an isolated pair of neutral Ca and Cu atoms, lowest electronic state found, positive if the Cu end is positive by scalar-relativistic r2SCAN → dipole moment at a separation of 0.5 Å -1.10 D, dipole moment at a separation of 0.6 Å -1.57 D, dipole moment at a separation of 0.7 Å -3.25 D, dipole moment at a separation of 0.8 Å -4.11 D, dipole moment at a separation of 0.9 Å -4.80 D, dipole moment at a separation of 1 Å -5.36 D
near-interface Si vacancy in SiO2/Si0.75Ge0.25(001) with the Si0.75Ge0.25 strained to match Si, at a depth of 8.9 Å in the Si0.75Ge0.25 from interface 2, with 1 Ge + 3 Si as nearest neighbors by HISS (remark: one site in one model; a nearby site is lower; a lower state of another sort isn't counted; not converged with the cell's size; the same calculation in HSE06 missed its lab check) → (0/-1) charge transition level above the VBM of Si0.75Ge0.25 0.68 eV, (-1/-2) charge transition level above the VBM of Si0.75Ge0.25 0.91 eV
the reactant complex of the gas-phase ligand exchange RhF6 + Si2H6 → RhHF5 + SiH3SiH2F, quartet by ωB97X-D3(BJ) → Rh–F distance (bond broken in the reaction) 2.08 Å, rhodium-fluorine bond order from Mayer analysis for the bond that the reaction breaks 0.30, Si–H distance (bond broken in the reaction) 1.47 Å, silicon-hydrogen bond order from Mayer analysis for the bond that the reaction breaks 0.94, rhodium–hydrogen distance for the bond that the reaction forms 3.55 Å, rhodium-hydrogen bond order from Mayer analysis for the bond that the reaction forms 0.00
free pair of neutral argon and chromium atoms, lowest-energy state found, separate α and β spatial orbitals by scalar-relativistic Hartree-Fock (remark: unlike r2SCAN's) → number of spin-up minus spin-down electrons with the atoms 0.4 Å apart 2, number of spin-up minus spin-down electrons with the atoms 0.7 Å apart 0.00, number of spin-up minus spin-down electrons with the atoms 1.6 Å apart 6
Pca2₁ HfO2 with 6.25% Y on cation sites, compensated by vacancies on 1.56% of O sites, (001) film, εxx = εyy = +3%, single SQS cell (Hf30Y2O63) by r2SCAN+rVV10 → mass per unit volume 9.708 g/cm^3, effective polar optical phonon frequency 266 1/cm
nitrogen substituting for oxygen in amorphous gallium zinc oxide with Ga:Zn = 5:1, O site originally coordinated by three Ga atoms at 1.82, 1.84 and 1.95 Å by DD-PBE0 (remark: a learned potential made the glass; not checked against measurements, and a related check on crystals missed; a single hole may be bound too weakly; one site in one model; may include the glass's own relaxation; includes a lasting rearrangement of the glass) → defect correlation energy U_eff -0.69 eV
the gas-phase reaction MoOCl4 + SiF(OH)(OSiH3)2 → Mo(OSiF(OSiH3)2)(OH)Cl4, second reactant: a molecular model of a silanol beside a fluoride; surface modeled: silica by transition-state theory with Eckart tunneling on PBE0-D3(BJ)//ωB97X-D3(BJ) (ωB97X-V for some structures) (remark: not checked against measurements) → log10 k_HPL at 100 °C (k in cm³/molecule/s) -28.4, log10 k_HPL at 200 °C (k in cm³/molecule/s) -26.0, log10 k_HPL at 300 °C (k in cm³/molecule/s) -24.4, log10 k_HPL at 400 °C (k in cm³/molecule/s) -23.3
indium gallium zinc oxide (ZnInGaO4) (R3m), aluminum replacing indium, ordered structure, neutral charge state by HSE06 (remark: its small supercell probably lowers the symmetry) → on-site force constant of Al along the softest direction 10.6 eV/Å², intermediate principal on-site spring constant k_mid of aluminum 14.0 eV/Å², on-site IFC of Al (stiffest axis) 14.0 eV/Å²
Pca2₁ Hf0.5Zr0.5O2 with 6.25% Y on cation sites, compensated by vacancies on 1.56% of O sites, (111) film, εxx = εyy = -1%, single SQS cell (Hf15Zr15Y2O63) by r2SCAN+rVV10 → average Bader charge of Y 2.24 e, average Bader charge of Hf 2.73 e, average Bader charge of Zr 2.68 e, average Bader charge of O -1.36 e
H-covered Si(001)-2×1, strained by +3.0% in its plane, reaction H* + H* → H2(g) (recombinative desorption; both atoms leave one Si atom) with both atoms from the first of two neighbouring top atoms that aren't dimerised (SiH-H and SiH-H), 2.51 nm² cell by HSE06-D3(BJ)//r2SCAN+rVV10 (remark: r2SCAN+rVV10 missed its lab check on barriers; includes a rearrangement after desorption; the saddle may be that of another motion) → Ea,overall incl. desorption (largest energy increase from any state to a later one) 2.00 eV
m-HfO2 (110) slab in vacuum (P21/c, 8 cation layers), adsorbate density 2 H2O/38 Å² on each face by r2SCAN on r2SCAN+rVV10 geometries (remark: not checked against measurements) → energy measured from the monoclinic (P21/c) bulk and a reservoir of free H2O at 0 K 54.8 meV per cation
MgZn2-type Cu2Cd, (11-20) single crystal, transport along [0001], fully diffuse surface scattering (p = 0) by r2SCAN + a Boltzmann size-effect model (remark: not checked against measurements; its bulk resistivity comes from a calculation that missed its lab check) → square-wire resistivity at 295 K and 5 nm linewidth 30.4 μΩ cm, square-wire resistivity at 295 K and 10 nm linewidth 19.2 μΩ cm, square-wire resistivity at 295 K and 20 nm linewidth 13.5 μΩ cm
gas-phase AlH(NH3) fragmentation yielding AlH and NH3 by r2SCAN-D4//ωB97X-D3(BJ) (remark: not checked against measurements) → energy required to break the bond at T = 0 K 0.60 eV
Zr5Pt3 (P63/mcm), r2SCAN-optimized geometry by r2SCAN + spin-orbit coupling + Boltzmann transport with a constant mean free path (remark: not checked against measurements) → three-axis average of the transverse orbital MR at a field-mean free path product of 100 T nm 2.8 %, three-axis average of the transverse orbital MR at a field-mean free path product of 1000 T nm 72 %, ordinary (orbital) longitudinal magnetoresistance averaged over three axes at a field–mean-free-path product of 100 T nm 1.2 %, ordinary (orbital) longitudinal magnetoresistance averaged over three axes at a field–mean-free-path product of 1000 T nm 17 %
single copper solute atom on a substitutional site 1.5 Å below the (100) surface of tungsten by RPBE on rescaled rev-vdW-DF2 geometries (remark: the same calculation in rev-vdW-DF2 missed its lab check on pure metals) → reaction energy ΔE for host + Cu(s) → Cu-substituted host + W(s) 1.45 eV, E_segr from a like site at 4.6 Å depth to this site (negative if exothermic) -0.18 eV
the gas-phase reaction Mo(OtBu)6 → Mo(OH)(OtBu)5 + Me2C=CH2 by transition-state theory on r2SCAN-D4//PBE0-D3(BJ) (remark: not checked against measurements) → log10 of the high-pressure-limit rate constant in s⁻¹ at 200 °C -6.1, log10 of the high-pressure-limit rate constant in s⁻¹ at 300 °C -2.7, log10 of the high-pressure-limit rate constant in s⁻¹ at 400 °C -0.3
gas-phase dissociative ionization e⁻ + Ti(OMe)4(OH2) → Ti(OMe)3(OH2)⁺ + OCH3 + 2 e⁻ by r2SCAN-D4//ωB97X-D3(BJ) (remark: not checked against measurements) → thermodynamic threshold (T = 0 K) 9.06 eV
hydroxylated m-ZrO2(-111) slab carrying 4.5 bridging OH per nm², reaction Hacac → acac* + H* (by O-H scission; Hacac = acetylacetone (enol)), 1.33 nm² supercell, gas pressure 10 Pa by transition-state theory on rev-vdW-DF2//r2SCAN+rVV10 (remark: this method missed its lab check on sticking probabilities; a lower path may exist; the product can fall back, so it assumes a further step that takes 1 s) → log10(r_net / s⁻¹) per site at 150 °C, competing reactions neglected 1.0, log10(r_net / s⁻¹) per site at 250 °C, competing reactions neglected -2.0, log10(r_net / s⁻¹) per site at 350 °C, competing reactions neglected -3.9, log10(r_net / s⁻¹) per site at 450 °C, competing reactions neglected -5.3
(101)-oriented α-cristobalite SiO2 with 4.9 single surface silanol groups per square nanometer, etch step (*O)2SiF2 + CH2F2(g) → (*O)SiF3 + *OCH2F (CH2F2 breaking the Si-O back bond; once the site has reacted with 1 HF), in-plane cell area of 1.63 nm² by HSE06-D3(BJ)//r2SCAN+rVV10 with a ωB97M-V cluster correction (remark: not checked against measurements) → pre-reaction adsorption energy (negative = favorable) -0.32 eV, energy change on forming the product from the separated reactants -0.06 eV
Lu4Ru7Ge6 (Im-3m), r2SCAN-optimized geometry by PBEsol + Boltzmann transport with a constant mean free path (remark: not checked against measurements) → three-axis average of the transverse orbital MR at a field-mean free path product of 100 T nm 3.9 %, three-axis average of the transverse orbital MR at a field-mean free path product of 1000 T nm 76 %, ordinary (orbital) longitudinal magnetoresistance averaged over three axes at a field–mean-free-path product of 100 T nm 2.2 %, ordinary (orbital) longitudinal magnetoresistance averaged over three axes at a field–mean-free-path product of 1000 T nm 21 %
V_O–2F complex near the interface of a-Al2O3 on a-InGaZn4O7, at a depth of 0.7 Å in amorphous Al2O3 from interface 1 by r²SCAN (remark: one site in one model; includes a wider rearrangement of the stack; not checked against measurements) → Eb relative to 2 free F atoms (positive if bound), at fixed charge q = 0 10.97 eV
heavily chlorine-doped β-Ga2O3 (C2/m) with dopants occupying 2.78% of the oxygen sites (1.6×10²¹ atoms/cm³), periodic supercell, dopant charge state q = 0, site next to 3 Ga (1 on tetrahedral sites), undoped r2SCAN cell parameters, site point group m, SOC not included by TASK on r2SCAN geometries (remark: the same calculation in HSE06 missed its lab check) → calculated electron-induced band gap change in the pristine host (jellium model, equal carrier density) -0.056 eV, absorption-edge upshift ΔE (undoped host + jellium, same electron concentration n) 1.247 eV, electron optical mass in the jellium-doped pure host at equal carrier density 0.490 m_e, unscreened Drude plasma energy with the dopants replaced by jellium at the same free-electron density 2.11 eV
rutile TiO2 supercell (8 formula units) with 7 Sn substituting for Ti, one quasi-random cell, stress-free, space group Immm, the ideal rutile cell's axes a ≤ b, single domain at 0 K and fixed strain by r2SCAN+rVV10 with PBEsol's Born charges and ε∞ (remark: this method missed its lab check; undoped rutile TiO2 comes out much too soft) → smallest principal value of the zero-frequency dielectric tensor 13.8, intermediate principal value of the static permittivity tensor 16.0, maximum static dielectric eigenvalue ε_max 18.2
TiSi2(131) surface step SiClF3(ad) → SiF3(ad) + Cl(ad) (Strukturbericht C54, Si/Ti-terminated, cell edges a < b < c) by harmonic transition-state theory on r2SCAN+rVV10//rev-vdW-DF2 (remark: the same calculation in rev-vdW-DF2 missed its lab check on barriers) → log10 of the forward rate constant in s⁻¹ at 200 °C 10.5, log10 of the forward rate constant in s⁻¹ at 300 °C 10.9, log10 of the forward rate constant in s⁻¹ at 400 °C 11.1, lg(k_rev/s⁻¹) at 300 °C, site-normalised, unit coverages -5.8, base-10 logarithm of the reactive sticking coefficient at 300 °C -0.1
Lu5Si3C (P63/mcm), r2SCAN structure by r2SCAN + spin-orbit coupling → a-axis ρ₀λ figure of merit in the constant-mean-free-path approximation 46.6 ×10⁻¹⁶ Ω m², ρ₀λ product along c (constant mean free path approximation) 15.0 ×10⁻¹⁶ Ω m², ρλ (constant λ, from direction-averaged σ) 27.4 ×10⁻¹⁶ Ω m²
Si3Ge (P-4m2) with In on 4.17% of the Si sites (1.5×10²¹ cm⁻³), ordered alloy, periodic array of neutral dopants, site beside 2 Si and 2 Ge, at the undoped r2SCAN lattice, site symmetry mm2, no spin-orbit coupling by LAK on r2SCAN geometries (remark: not checked against measurements; another form is close in energy, and other methods may prefer it) → hole Fermi energy Ev − EF of the undoped host at equal hole density in the rigid-band approximation 0.422 eV, rigid-band density of states at the Fermi level of the undoped host at the same hole concentration 6e+21 per eV per cm³
amorphous MoO3 with 4.1 OH/nm² (model of the native oxide on Mo), reaction Ru(chd)(CO)3 → Ru(chd)(CO)2* + CO (Ru(chd)(CO)3 = tricarbonyl(1,3-cyclohexadiene)ruthenium), supercell area of 1.46 nm² by rev-vdW-DF2//r2SCAN+rVV10 (remark: r2SCAN+rVV10 missed its lab check on barriers; from a constrained structure, not a true saddle; one patch of a glass that a learned potential made) → saddle-point energy relative to the isolated reactants 0.17 eV
amorphous In-Ga-Zn oxide (In:Ga:Zn = 1:4:1), Zn atom (bonded to 4 O at 1.87 to 2.07 Å), defect-free, quenched sample 1 by HSE06 on r2SCAN geometries (remark: such values missed their lab check; a learned potential made the glass) → nuclear quadrupole coupling constant C_Q of ⁶⁷Zn 26.7 MHz
wurtzite gallium nitride (P63mc), defect pair of boron replacing gallium and boron replacing gallium, charge +1, spin 1/2, about C1 symmetry, nucleus: Ga with 4 N at 1.94 to 2.00 Å, 3.26 Å from the atom with the most spin by r2SCAN on HSE06 geometries → CQ(⁶⁹Ga) 7.28 MHz, spin-up minus spin-down electron count in the atom's Voronoi cell -0.002 electrons
(2×2)-O_hcp/Ru(0001) at θ_O = 0.25, Hf atom (in C11H13Hf; bonded to 11 C, and to O of the surface) of reacted HfCp2Me2 (split into C11H13Hf (on O) and CH3 (on Ru)), coverage = 0.99/nm2 by RPBE ΔSCF on r2SCAN+rVV10 geometries (remark: not checked against measurements; other products may be lower; less sure for a transition metal in a compound) → core-level Hf 4f7/2 binding-energy shift (relative to Hf bonded to 12 C in gaseous HfCp2Me2, after adding the adsorbate-free surface's work function) -0.22 eV
R-type WS2/MoS2 heterobilayer (WS2 on top) with AbA CaC stacking, sites lettered from the bottom, anions in capitals, strained to a common lattice, in an applied vertical field D/ε0, positive upward, atoms held fixed, steps are vacuum above minus below, without the applied field's own drop by rev-vdW-DF2 (remark: not checked against measurements) → potential step at an applied field of 2 V/nm 2179.6 mV
gas-phase reaction Sb(OiPr)3 → SbH(OiPr)2 + Me2CO by transition-state theory on CCSD(T)//PBE0-D3(BJ) (remark: not checked against measurements) → log10 of the high-pressure-limit rate constant in s⁻¹ at 200 °C -6.4, log10 of the high-pressure-limit rate constant in s⁻¹ at 300 °C -2.9, log10 of the high-pressure-limit rate constant in s⁻¹ at 400 °C -0.5